* Ti3HfCN3 (space group #38), Zr_Ti center (next to 1 C and 5 N), 16.7% Zr: PBEsol N(E) within ~0.4 eV of EF 0.337 states/eV per atom
* Mo3B2 (space group P4/mbm), S substituting for B, 1 in 12: PBEsol N(E) within ~0.4 eV of EF 0.558 states/eV per atom
* NbMo5Ir2 (space group #115), Ti_Mo center (site 1 of 2), 1 in 20: r²SCAN N(E) within ~0.4 eV of EF 0.954 states/eV per atom
* Nb2MoCu (space group #123), W_Mo center, 1 in 8: r²SCAN N(E) within ~0.4 eV of EF 0.734 states/eV per atom
* La2Pd3AuP4 (space group #21): r²SCAN N(E) within ~0.4 eV of EF 0.328 states/eV per atom
* LaZnSi (space group #194), In_Si center, 1 in 12: HSE06 N(E) within ~0.4 eV of EF 0.500 states/eV per atom
* Sc3S4 (space group #65), Lu_Sc center (site 2 of 2), 1 in 12: r²SCAN N(E) within ~0.4 eV of EF 0.284 states/eV per atom
* Ag3SeF2 (space group #71), V_Se[0] center, 30-atom cell: SOGGA11 N(E) within ~0.4 eV of EF 0.205 states/eV per atom
* Pd7AlGe2 (space group #139), V_Pd[0] center (11-fold site), 30-atom cell: OFR2 N(E) within ~0.4 eV of EF 0.324 states/eV per atom
* Sr3Ta2TiO9 (space group #164): vdW-DF-cx N(E) within ~0.4 eV of EF 0.225 states/eV per atom
* ScSe (space group #194): LDA N(E) within ~0.4 eV of EF 0.681 states/eV per atom
* Sc5SbBi4 (space group #71), V_Bi[0] center (site 1 of 2), 30-atom cell: HSE06 N(E) within ~0.4 eV of EF 0.204 states/eV per atom
* Ti2RhGa3 (space group #194), Si_Ga center (11-fold site), 1 in 18: r2SCAN+SOC N(E) within ~0.4 eV of EF 0.519 states/eV per atom
* fcc Ni, Sb_Ni center, 1 in 27: TM N(E) within ~0.4 eV of EF 1.329 states/eV per atom, spin polarization near the Fermi level -63.06 %, largest on-site spin moment 0.678 Bohr magnetons
* Y6C3Se2 (space group #12): r²SCAN N(E) within ~0.4 eV of EF 0.368 states/eV per atom
* Au4CuGa2 (space group Pbam), neutral Au vacancy (13-fold site), 28-atom cell: PBEsol N(E) within ~0.4 eV of EF 0.323 states/eV per atom
* IrCo3Ni4 (space group #12): r²SCAN N(E) within ~0.4 eV of EF 1.003 states/eV per atom, spin polarization near the Fermi level -61.62 %, largest on-site spin moment 2.002 Bohr magnetons
* Ti3Ir2CuGaAl2 (space group #38), Ga_Ir[0] center, 27-atom cell: r²SCAN N(E) within ~0.4 eV of EF 0.528 states/eV per atom
* ZrTiMo2C4 (space group P-1), Hf substituting for Zr, 1 in 4: optB88-vdW N(E) within ~0.4 eV of EF 0.347 states/eV per atom
* PtPdNi2Ge4 (space group #6): LDA N(E) within ~0.4 eV of EF 0.344 states/eV per atom
* Ni2AgIn3 (space group #65), Zn_Ag center, 1 in 6: HSE06 N(E) within ~0.4 eV of EF 0.317 states/eV per atom
* La2Pd3ZnSn4 (space group C222), Ag substituting for Pd (5-fold site), 1 in 9: BEEF-vdW N(E) within ~0.4 eV of EF 0.484 states/eV per atom
* Nb5MoC6 (space group #189): OFR2 N(E) within ~0.4 eV of EF 0.725 states/eV per atom, MoC–NbC mixing energy (P-6m2 endmembers as reference) 7.746 meV/atom
* TaNbWMo (space group Cmm2), neutral Ta-on-W antisite, 36-atom cell: r2SCAN+SOC (remark: doubtful) N(E) within ~0.4 eV of EF 0.710 states/eV per atom
* NiCo2Te4 (space group #141), Ni_i[0] center, 28-atom cell: r2SCAN+rVV10 N(E) within ~0.4 eV of EF 0.397 states/eV per atom
* filled skutterudite YRu4P12, S_P center, 1 in 24: HSE06 N(E) within ~0.4 eV of EF 0.113 states/eV per atom
* La2Ni3AgSi4 (space group P-4m2), neutral Ag interstitial, 30-atom cell: HSE06 N(E) within ~0.4 eV of EF 0.314 states/eV per atom
* SrCuMnSe3 (space group #11), V_Sr[0] center, 24-atom cell: r²SCAN N(E) within ~0.4 eV of EF 0.448 states/eV per atom, spin polarization near the Fermi level 70.35 %, total spin magnetic moment of the cell 14.23 Bohr magnetons, largest on-site spin moment 4.094 Bohr magnetons
* Au7Al3 (space group #186): r²SCAN N(E) within ~0.4 eV of EF 0.266 states/eV per atom
* Pt4AgTe8 (space group #119), Cl_Te center (4-fold site), 1 in 16: vdW-DF-C09 N(E) within ~0.4 eV of EF 0.394 states/eV per atom
* Ga3NPAs (space group Cm), Sb substituting for As (site 1 of 2), 1 in 6: PBEsol N(E) within ~0.4 eV of EF 0.053 states/eV per atom
* Ba4Pd8As4BiSb3 (space group Amm2): MS-PBEl N(E) within ~0.4 eV of EF 0.414 states/eV per atom